First-principles data

Calculations on cubic CuBe₂ [Fd3̄m] with r2SCAN + spin-orbit coupling (remark: not checked against measurements) yield a ballistic-limit conductance per cross-sectional area, current crossing the (001) plane of 0.572 ×10¹⁵ S/m², a ballistic-limit conductance per cross-sectional area, current crossing the (110) plane of 0.560 ×10¹⁵ S/m², a ballistic-limit conductance per cross-sectional area, current crossing the (111) plane of 0.551 ×10¹⁵ S/m² and an orientation-averaged ballistic conductance per unit area of 0.563 ×10¹⁵ S/m².